DFT results

Q: What does r2SCAN give for a Sn_Ge-V_Ge pair in diamond-cubic Ge (at the measured lattice, charge -2, atom: Ge with 3 Ge at 2.46 to 2.50 Å and 1 Sn at 2.85 Å, 2.3 Å from the defect)?
A: The Ge Bader charge q (ground state) is -0.08 e and the defect-induced change in the Bader charge on germanium is -0.08 e.